## hexagonal Na$_{2}$As (P-62m)
r2SCAN, from the optical spectrum results
ω$_{p}$,intra: 4.15 eV

## tetragonal Cr$_{2}$TcO$_{6}$ (P4$_{2}$/mnm)
r2SCAN+U results
volume per atom: 10.1 Å3/atom

## trigonal Al$_{8}$Ti$_{3}$N$_{12}$ (P31m)
at 0 K, r2SCAN results
maximum clamped Pockels coefficient r^S: 20.02 pm/V
largest clamped electro-optic figure of merit n³r/ε with ε along the field: 5.03 pm/V
maximum clamped electro-optic figure of merit n³r: 329.8 pm/V

## rhombohedral Ti$_{5}$InGaC$_{3}$ (R3m)
DFT-PBEsol results
ρ: 5.79 g/cm³
energy above the convex hull of competing phases: 3 meV per atom
Fermi-level density of states: 0.30 per eV per atom

## tetragonal Ni$_{3}$H$_{2}$Se (P4/nmm)
DFT-PBEsol results
bulk modulus K: 63 GPa

## orthorhombic PtGe$_{2}$(011) surface (Pnnm)
DFT-r2SCAN results
surface energy γ: 0.96 J m⁻²

## orthorhombic Mg$_{3}$CdPo$_{4}$ (Pmn2$_{1}$)
DFT-HSE06 results
calculated minimum direct band gap: 1.47 eV

## hexagonal CaAl$_{2}$ (P6/mmm)
r2SCAN+rVV10 results
ρ: 2.32 g/cm³
energy above the convex hull of competing phases: 85 meV per atom
cohesive energy: 3.53 eV per atom
Fermi-level density of states: 0.41 per eV per atom
expt.: CaAl2 (Fd-3m): density = 2.405 g/cm³ (X-ray density)

## Hf3OS5 (Cm)
r2SCAN+rVV10 results
bulk modulus K: 39 GPa

## NiAs-type MgTe (P63/mmc), start: r²SCAN
G₀W₀@r2SCAN results
min. E$_{g}$^dir (G0W0, r2SCAN start): 3.49 eV
r2SCAN-based G0W0 direct–fundamental gap difference: 1.41 eV
expt.: MgTe (zincblende, F-43m): band gap = 3.4 eV (direct, low temperature)

## trigonal Bi$_{4}$SiTe$_{7}$ (P-3m1)
DFT-HSE06 results
remark: without spin-orbit coupling
calculated band-gap energy: 0.92 eV

## rhombohedral SrBi$_{6}$S$_{4}$ (R-3m)
DFT-r2SCAN results
net magnetization: 0.00 μB/atom

## cubic LiBeSb (F-43m)
MPB, on r2SCAN with the gap of HSE06 results
minimum center-to-center spacing of two waveguides at a wavelength of 1550 nm: 1048 nm

## zinc blende BP
G0W0 with the Wannier-Mott model (from r2SCAN) results
remark: with the binding by the Wannier-Mott model
energy of the lowest-lying direct excitonic state at the G₀W₀+BSE level: 4.49 eV

## tetragonal CdIn$_{2}$GeN$_{4}$ (I-4)
r2SCAN+rVV10 results
ρ: 6.88 g/cm³
energy above the convex hull of competing phases: 43 meV per atom
cohesive energy: 3.85 eV per atom

## pyrochlore Sc2Si2O7 (Fd-3m)
r2SCAN0 results
optical permittivity ε$_{opt}$: 3.69
min ω$_{opt}$(Γ): 37 cm-1
ω$_{max}$(Γ) with LO–TO splitting: 924 cm-1